{"compound": "trigonal Al6N2As3Sb", "space_group": "P3m1, No. 156", "method": "PET-MAD-S 1.6 (machine-learned potential)", "ΔHf [eV per atom]": -0.43}
{"compound": "rhombohedral Rb2BiPb3", "space_group": "R-3m, No. 166", "method": "r2SCAN+rVV10", "remark": "doubtful: it includes the strain energy of another functional's geometry", "ΔHf [eV per atom]": -0.30}
{"compound": "Rb4CoNi3F12", "space_group": "R-3m", "method": "PBE+U", "ΔHf [eV per atom]": -2.65}
{"compound": "monoclinic CuSnO2", "space_group": "Pm, No. 6", "method": "rev-vdW-DF2", "ΔHf [eV per atom]": -0.93}
{"compound": "CuPt-ordered InGaSb2", "space_group": "R3m", "method": "MACE-MPA-0+D3(BJ) (machine-learned potential)", "ΔHf [eV per atom]": -0.06}
{"compound": "monoclinic PdNiGe2", "space_group": "P21/m, No. 11", "method": "r2SCAN", "remark": "doubtful: it includes the strain energy of another functional's geometry", "ΔHf [eV per atom]": -0.33}
{"compound": "hexagonal SrIn2SbP", "space_group": "P63mc, No. 186", "method": "MACE-MPA-0 (machine-learned potential)", "ΔHf [eV per atom]": -0.50}
{"compound": "trigonal Zr4Mo2BN", "space_group": "P-3m1, No. 164", "method": "LDA", "remark": "doubtful: it includes the strain energy of another functional's geometry", "ΔHf [eV per atom]": -0.38}
{"compound": "tetragonal KLaSn2S6", "space_group": "P4/mmm, No. 123", "method": "revPBE", "remark": "doubtful: it includes the strain energy of another functional's geometry", "ΔHf [eV per atom]": -0.76}
{"compound": "CoIr3Ni2Si3", "space_group": "P3m1", "method": "PBE", "ΔHf [eV per atom]": -0.12}
{"compound": "hexagonal Pt2Cu3", "space_group": "P63/mmc, No. 194", "method": "r2SCAN+SOC", "remark": "doubtful: it includes the strain energy of another functional's geometry", "ΔHf [eV per atom]": 0.31}
{"compound": "trigonal MgLi2SiO4", "space_group": "P-3m1, No. 164", "method": "PBE", "ΔHf [eV per atom]": -1.66}